Calculations on neutral antisite P on the Sb sublattice (next to 4 In) in orthorhombic AlIn3P2Sb2 in Amm2 (32-atom supercell, referenced to the pure elements) with r²SCAN yield a ΔEf of -0.62 eV.
With vdW-DF2, we obtain for the (010) face of orthorhombic CoHfSi in Pnma (3.8 Å thick) a surface energy σ of 1.90 J m-2.
With SevenNet-0+D3(BJ) (machine-learned potential), we obtain for Y8Si3Ge5O28 in P1 a K0 of 140 GPa.
Calculations on the (010) face of monoclinic Si (elemental silicon) in P2_1/m (11.5-Å-thick slab passivated with hydrogen) with HISS yield an electron affinity χ of 3.10 eV.